Computed values

- amorphous WO3 network, reaction W-O + HCl → W-Cl + H-O of one molecule with one W-O bond, at one 1.7 Å bond picked for a low transition state, with the attacked W bonded to 4 O, and the leaving O to 1 W: PBE0-D3(BJ) on r²SCAN+rVV10 geometries (remark: the same calculation in r2SCAN+rVV10 missed its lab check on reaction energies; a learned potential made the glass; other bonds change too; its cells are open ones, with large voids; the search is unsure in glasses with a metal; the molecule splits at another bond first; the attacked bond doesn't fully break) reaction energy ΔE referenced to the isolated molecule and the bare glass, negative if favorable -1.19 eV
- unsupported 6-cation-layer slab model of the (100) surface of cubic fluorite CeO2 (Fm-3m), after in-plane lattice relaxation, areas referred to the as-cut slab, bare surfaces: one-shot HSE06 on r²SCAN+rVV10 orbitals and geometries (remark: this method missed its lab check; the k-mesh can miss a band edge) bulk-referenced ionization potential (average of the two surfaces) 8.30 eV